orthorhombic KHg₂SO₃Cl₃ (Cmc2₁, no. 36) by r²SCAN+rVV10 -> mean electron mass 1.40 electron masses
triclinic GaZnCl₄ (P-1, no. 2) by r²SCAN+rVV10 -> mean electron mass 1.10 electron masses